Computed values

| Formula | Case | Theory | Remark | Result |
|---|---|---|---|---|
| non-crystalline HfO2 with an areal fluorine density of 6.7 atoms nm⁻² | reaction MoO2Cl2 → MoO2Cl* + Cl* at a full inhibitor layer of (dimethylamino)trimethylsilane (bound by SiMe3(NMe2) + F* → C2H6N* + SiC3H9F; 2.5 per nm²), less one molecule per cell,, lateral cell area 1.19 nm², under 10 Pa of gas | transition-state theory on rev-vdW-DF2//r2SCAN+rVV10 | not checked against measurements; one patch of a glass that a learned potential made; the product can fall back, so it assumes a further step that takes 1 s; the slab has a lower form; with estimated vibrations | log10 of the site-normalised net rate (s⁻¹) at 250 °C, parallel reactions not considered -7.7; log10 of the site-normalised net rate (s⁻¹) at 400 °C, parallel reactions not considered -8.9; log10 of the site-normalised net rate (s⁻¹) at 550 °C, parallel reactions not considered -9.7 |
| pristine TiN(100) | reaction GaCl3 → GaCl2* + Cl* at a full inhibitor layer of aniline (bound by aniline → C6H6N* + ½ H2; 4.5 per nm²), less one molecule per cell,, lateral cell area 1.78 nm², under 10 Pa of gas | transition-state theory on optB88-vdW//r2SCAN+rVV10 | not checked against measurements; from a constrained structure, not a true saddle; no saddle was found; with estimated vibrations | log10 of the site-normalised net rate (s⁻¹) at 150 °C, parallel reactions not considered 4.3; log10 of the site-normalised net rate (s⁻¹) at 250 °C, parallel reactions not considered 4.2; log10 of the site-normalised net rate (s⁻¹) at 350 °C, parallel reactions not considered 4.2 |
| alpha-cristobalite SiO2(101) with 4.9 surface Si-H sites/nm² | reaction Si-H* + Hf(NEtMe)4 → Si-NEtMe* + HfH(NEtMe)3 (Hf(NEtMe)4 = tetrakis(ethylmethylamido)hafnium), lateral cell area 1.63 nm², under 10 Pa of gas | transition-state theory on ωB97M-V//r2SCAN+rVV10 | r2SCAN+rVV10 missed its lab check on sticking probabilities; an unconfirmed saddle; with estimated vibrations | log10 of the site-normalised net rate (s⁻¹) at 150 °C, parallel reactions not considered -2.6; log10 of the site-normalised net rate (s⁻¹) at 250 °C, parallel reactions not considered -3.3; log10 of the site-normalised net rate (s⁻¹) at 350 °C, parallel reactions not considered -3.7; log10 of the site-normalised net rate (s⁻¹) at 450 °C, parallel reactions not considered -4.0 |
| Ru(0001) with a (2×2) overlayer of 0.25 ML O in hcp hollow sites | reaction Hf(MeCp)2Me(OMe) → Hf(MeCp)2Me* + OMe* (Hf(MeCp)2Me(OMe) = methoxo(methyl)bis(methylcyclopentadienyl)hafnium), lateral cell area 1.01 nm², under 10 Pa of gas | transition-state theory on rev-vdW-DF2//r2SCAN+rVV10 | this method missed its lab check on sticking probabilities; a lower path may exist; crowded by its periodic images; the product can fall back, so it assumes a further step that takes 1 s; with estimated vibrations | log10 of the site-normalised net rate (s⁻¹) at 150 °C, parallel reactions not considered 2.2; log10 of the site-normalised net rate (s⁻¹) at 250 °C, parallel reactions not considered -1.2; log10 of the site-normalised net rate (s⁻¹) at 350 °C, parallel reactions not considered -3.5; log10 of the site-normalised net rate (s⁻¹) at 450 °C, parallel reactions not considered -5.2 |
| bare W(110) | reaction C4H12NSi* → CH3* + C3H9NSi* at a full inhibitor layer of bis(dimethylamino)dimethylsilane (bound by SiMe2(NMe2)2 → SiC4H12N* + C2H6N*; 1.3 per nm²), 1.48 nm² cell | transition-state theory on optB88-vdW//r2SCAN+rVV10 | r2SCAN+rVV10 missed its lab check on layers' densities and losses; faster ways of decomposing weren't searched; the product can fall back, so it assumes a further step that takes 1 s; the products may lie far above their lowest places; with estimated vibrations | log10 of the site-normalised net rate (s⁻¹) at 150 °C, parallel reactions not considered -5.7; log10 of the site-normalised net rate (s⁻¹) at 250 °C, parallel reactions not considered -4.7; log10 of the site-normalised net rate (s⁻¹) at 350 °C, parallel reactions not considered -4.1; log10 of the site-normalised net rate (s⁻¹) at 450 °C, parallel reactions not considered -3.6 |
| clean (111) facet of Cu | reaction [C6H5N]H* + Al(iBu)3 → [C6H5N]Al(iBu)2* + isobutane (Al(iBu)3 = triisobutylaluminium) at a full inhibitor layer of aniline (bound by aniline → C6H6N* + ½ H2; 5.4 per nm²), lateral cell area 1.48 nm², under 10 Pa of gas | transition-state theory on r2SCAN+rVV10 | not checked against measurements; a lower path may exist; from a constrained structure, not a true saddle; the final products' energy is unknown; with estimated vibrations | log10 of the site-normalised net rate (s⁻¹) at 150 °C, parallel reactions not considered -64.9; log10 of the site-normalised net rate (s⁻¹) at 250 °C, parallel reactions not considered -53.0; log10 of the site-normalised net rate (s⁻¹) at 350 °C, parallel reactions not considered -44.8 |